First-principles data

We ran PET-OMat-S (machine-learned potential) on CaMoO₄ (P2₁/c) and found that its min. optical phonon freq. at Γ (imag. as negative) is 11.54 1/cm.